Calculated properties

Formula; Symmetry; Functional; Remark; Result
molybdenum ruthenium aluminum boride (Mo2Ru5AlB2); P4/mbm, No. 127; r2SCAN; -; "Drude plasma energy ħΩ_p 3.16 eV; root-mean-square Fermi velocity 4.59 ×10⁵ m/s; ρλ 23.6 ×10⁻¹⁶ Ω m²; minimum plasma frequency 1.46 eV; largest intraband plasma frequency 5.07 eV; product of bulk resistivity and mean free path (ρ0λ) along the optimal axis 9.55 ×10⁻¹⁶ Ω m²"
CuO2F; Pmn21, No. 31; r2SCAN shifted to the HSE06 gap; -; "zero-frequency electronic refractive index 3.46; high-frequency relative permittivity 12.0; n(589 nm) 2.50; birefringence Δn at long wavelengths 0.143; Δn at 589 nm 1.442; direct absorption edge (α = 1 μm⁻¹) 1.34 eV"
intermetallic Ca3Mg7Al2; R-3m, No. 166; r2SCAN; metallic, and in good metals electrons carry most of the heat; "B/G ratio 1.87; compressional wave velocity 5.77 km/s; speed of sound (transverse waves) 3.23 km/s; average elastic wave velocity vm 3.59 km/s; TD 362 K; minimum lattice thermal conductivity 0.78 W m⁻¹ K⁻¹"
BaCoSe2O6; C2/c, No. 15; r2SCAN+U; -; "number of electrons in occupied 5p states per Ba atom 6.0; Ba 5p-band center vs. VBM (occupied states) -10.56 eV; number of electrons in occupied 3d states per Co atom 7.2; Co 3d-band center vs. VBM (occupied states) -2.70 eV; number of electrons in occupied 4p states per Se atom 2.1; Se 4p-band center vs. VBM (occupied states) -5.14 eV"